RhZrAs in Pnma by r2SCAN -> density 9.02 g/cc, energy relative to competing phases -122 meV/atom, cohesive energy per atom 5.83 eV/atom, density of states at the Fermi level 0.07 per eV per atom